Computed values

- hydroxylated monoclinic ZrO₂(001) with 7.5 bridging OH/nm², reaction O-H* + Zr(NMe2)4 → O-Zr(NMe2)3* + HNMe2 (first ligand exchange), 1.07 nm² simulation cell: r2SCAN+rVV10 (remark: not checked against measurements; other bonds change too) energy of the separated products relative to the separated reactants -2.84 eV, ΔE_rxn from the separated reactants to the adsorbed products, prior to desorption -2.88 eV
- Al,Ga-codoped m-ZrO₂ (P21/c), 6.25% Al and 6.25% Ga per cation site, compensating V_O on 3.12% of O sites, unstressed, disorder represented by a single Zr₂₈Al₂Ga₂O₆₂ quasirandom cell: r2SCAN (remark: not checked against measurements; the polar phase is strongly distorted) relative energy with respect to the ferroelectric Pca2_1 phase -41.4 meV per formula unit